DFT results

Task: estimate the HSE06 (partly with r²SCAN force constants) + T-matrix and Boltzmann transport result for Ti on Ge's site in diamond-cubic Ge (space group Fd-3m) (neutral, 1e20 defects/cm³) (remark: the same calculation in r2SCAN missed its lab check; from a small supercell, whose images affect the defect strongly).
Answer: lattice thermal conductivity reduction at 300 K 45 % and increase in thermal resistivity at 300 K 12 m K/kW

Task: estimate the r²SCAN+rVV10 on rescaled rev-vdW-DF2 geometries result for ferromagnetic Co(0001) with one Co atom at a depth of 4.0 Å replaced by O (structural relaxation displaces oxygen from the site) (remark: the same calculation in rev-vdW-DF2 missed its lab check on pure metals).
Answer: substitution energy E_sub with μ_O = E(H₂O) − E(H₂) in the gas phase and μ_Co from FM bulk Co 2.95 eV

Q: What does r2SCAN give for hydrogen interstitial (H_i) in a-In-Ga-Zn-O with In:Ga:Zn = 2:2:1 (mean over O sites with In1Ga1Zn2 coordination) (remark: a learned potential made the glass; not checked against measurements)?
A: The energy relative to the mean O site, charge state +1 is 0.03 eV.

Q: What does transition-state theory on ωB97M-V//r²SCAN+rVV10 give for tetrakis(dimethylamido)hafnium adsorbed on a full inhibitor layer of benzotriazole (bound by benzotriazole + NH2* → C6H4N3* + NH3; 3.4 per nm²), less one molecule per cell, on amorphous Si3N4 with 4.3 NH2 and 4.3 NH per nm² (1.16 nm² cell) (remark: not checked against measurements; one patch of a glass that a learned potential made; the slab has a lower form; with estimated vibrations)?
A: The k_B T² d ln k_des/dT for molecular desorption at 250 °C is 1.14 eV, the log10 of the molecular desorption rate constant in s⁻¹ at 150 °C is 5.5, the log10 of the molecular desorption rate constant in s⁻¹ at 250 °C is 8.1 and the log10 of the molecular desorption rate constant in s⁻¹ at 350 °C is 9.9.

Task: estimate the LDA + Landauer transport result for Co substituting for Al at the Σ3 (111)[1-10] symmetric tilt grain boundary in CsCl-type RuAl (6.49 solute atoms per nm²) (remark: the same calculation in r2SCAN missed its lab check on pure metals' clean boundaries; what a magnetic solute adds depends strongly on the functional; may not be converged; its magnetic state is unsure).
Answer: specific resistance for spin-up electrons 5.16 fΩ m² and specific resistance, ↓ spin channel only 3.65 fΩ m²

Q: What does PBEsol give for Mn at the coincidence interface between Cu(111) and bcc Ta(110) (area per solute 0.78 nm², surface cell ratio 14:10, relative rotation 10.2°, residual Ta strain 3.1% / -2.7%) (remark: the same calculation in r2SCAN missed its lab check; an idealized interface, with no sites tried inside the Ta; the conductor would break within itself first)?
A: The change in Griffith work of interfacial separation per solute atom (Rice-Wang, negative if embrittling), solute on the copper fracture surface is 0.28 eV.

Q: What does rev-vdW-DF2//r²SCAN+rVV10 give for the reaction SiH3CH3(g) → SiH2CH3* + H* (dissociative adsorption; SiH2CH3 goes to the Ge atom and H to the B atom) at the two atoms of one dimer (bare Ge and bare B) on 2×1-reconstructed clean Ge(001) (2.56 nm² surface cell) (remark: not checked against measurements)?
A: The reaction energy relative to the separated reactants is -1.51 eV.

Q: What does harmonic transition-state theory on r²SCAN+rVV10//rev-vdW-DF2 give for Zn(C₂H₅)F* → Zn(C₂H₅)* + F* on Ru(0001) (remark: the same calculation in rev-vdW-DF2 missed its lab check on barriers)?
A: The log10 of the forward rate coefficient in s⁻¹ at 200 °C is 11.4, the log10 of the forward rate coefficient in s⁻¹ at 300 °C is 11.7, the log10 of the forward rate coefficient in s⁻¹ at 400 °C is 11.9, the log₁₀(k_−1/s⁻¹), reverse step, per site with θ = 1 for each reacting adsorbate, T = 300 °C is 11.5 and the log10 γ at 300 °C, γ = reaction probability per gas-surface collision is 0.0.

Q: What does r2SCAN give for interstitial O in amorphous In-Ga-Zn oxide (In:Ga:Zn = 1:1:4) (at a site where it rests at charge 0 as a peroxide ion, with O bonded to Zn at 1.94 Å, Zn at 2.02 Å, Zn at 2.26 Å, and O bonded to In at 2.11 Å, In at 2.19 Å) (remark: a learned potential made the glass; not checked against measurements, and a related check on crystals missed; a single hole may be bound too weakly; one site in one model)?
A: The (-/0) acceptor level below the conduction band is 0.30 eV, the (2-/-) double acceptor level below the conduction band is 0.87 eV, the (-/0) acceptor level above the valence band is 0.87 eV and the (2-/-) double acceptor level above the valence band is 0.29 eV.

Task: estimate the PBE0-D3(BJ) on r²SCAN+rVV10 geometries result for the reaction Se-Se + HF → Se-F + H-Se of one molecule with one Se-Se bond in amorphous GeSe2 (at one 2.41 Å bond picked for a low transition state and for a low product, with the attacked Se bonded to 1 Ge and 1 Se, and the leaving Se to 1 Ge and 1 Se at an angle of 86° to the bond) (remark: not checked against measurements; a learned potential made the glass).
Answer: energy of the pre-reaction complex relative to the gas-phase molecule and the bare glass -0.49 eV

Q: What does harmonic transition-state theory on rev-vdW-DF2 give for the reaction BC* → B* + C* on Al/Co-terminated CoAl(110) (remark: this method missed its lab check on barriers; the saddle has no imaginary mode on a rigid slab)?
A: The log10 of the forward rate coefficient in s⁻¹ at 200 °C is 4.8, the log10 of the forward rate coefficient in s⁻¹ at 300 °C is 6.2, the log10 of the forward rate coefficient in s⁻¹ at 400 °C is 7.2 and the log₁₀(k_−1/s⁻¹), reverse step, per site with θ = 1 for each reacting adsorbate, T = 300 °C is 1.0.

Task: estimate the HSE06 ΔSCF on r²SCAN geometries result for an O atom (neighbours Ga at 1.82 Å (which has 4 O), Zn at 1.95 Å (4 O), Zn at 1.99 Å (4 O); 2.77 Å from the defect) at an O vacancy (charge +2; the missing O was bonded to 1 In, 2 Ga and 1 Zn; nearest metals Zn at 2.3 Å, In at 2.6 Å, Ga at 2.8 Å, Ga at 2.9 Å and Ga at 3.1 Å) in a-In–Ga–Zn–O with cation ratio In:Ga:Zn = 1:3:6 (remark: not checked against measurements; a learned potential made the glass; without the cell's charged background, about 0.2 eV higher per unit of positive charge).
Answer: O 1s binding energy relative to the average for oxygen in the defect-free film 0.17 eV

Q: What does DD-r²SCAN give for interstitial Si in α-quartz SiO2 (space group P3221) (net spin 0 μB at charge +4 and 1 μB at charge +3, in a metastable form at charge +4) (remark: one charge is never the lowest (negative U); an unsure charge correction; such values missed their lab check)?
A: The vertical emission energy for radiative capture of an electron by the defect in charge state +4 is 4.43 eV and the Franck-Condon photoionization energy for hole release from charge +4 is 6.15 eV.

Task: estimate the DLPNO-CCSD(T)/CBS//B3LYP-D4 plus ωB97M-V/SMD solvation result for the wet-etch step in which aqueous OH⁻ breaks the Si-H bond of the silicon model cluster SiH(SiH₃)₂-H (2 additional explicit H₂O, etchant at 1 mol L⁻¹, associative reaction path) (remark: this method missed its lab check; no saddle was found, so a constrained structure stands in for it).
Answer: Gibbs free energy of TS2 (Si–H bond cleavage) relative to the separated reactants at 25 °C 73.8 kJ/mol

Q: What does HSE06-D3//r²SCAN+rVV10 give for fluorinated α-Al₂O₃(0001) (15.3 bridging F/nm²) with adsorbed CH₃ (adsorbed as the whole molecule, 0.73 per square nanometre) (remark: not checked against measurements)?
A: The electronic adsorption energy ΔE_ads, exothermic negative is -0.13 eV.

Task: estimate the transition-state theory on RPBE with r²SCAN+rVV10's prefactor result for a single Mo adatom on the W_0.75Ag_0.25 top layer of W(110) (remark: not checked against measurements; the added element's arrangement is assumed; the prefactor is assumed, and may be tenfold off).
Answer: adatom-surface atom exchange rate per path at 25 °C 4.5e-11 s⁻¹, adatom-surface atom exchange rate per path at 100 °C 2e-06 s⁻¹, adatom-surface atom exchange rate per path at 250 °C 0.42 s⁻¹ and adatom-surface atom exchange rate per path at 400 °C 370 s⁻¹